DFT results

[DFT-HSE06] hexagonal Be3Al2C3 (space group P63/mmc): calculated electronic band gap = 0.85 eV
[DFT-HSE06] triclinic NiV11O18 (space group P1): calculated electronic band gap = 1.84 eV
[GW (G0W0 from HSE06)] monoclinic Na11BiSn4O16 (space group P2), start: HSE06: calculated electronic band gap = 3.40 eV
[r2SCAN+U] tetragonal RuVO4 (space group I41md): calculated electronic band gap = 0.00 eV